Calculated properties

orthorhombic Y3VO6 (Cmc21), at 600 K / r2SCAN+U / κ_lat 2.6 W m⁻¹ K⁻¹ / κ_L (isotopically pure) 2.6 W m⁻¹ K⁻¹ / κ_L at 100 nm grain size 2.2 W m⁻¹ K⁻¹ / phonon thermal diffusivity D_ph 0.88 mm²/s / constant-volume heat capacity 2.95 MJ/(m³ K) / heat-capacity-weighted phonon–phonon linewidth in per cent of frequency 5.0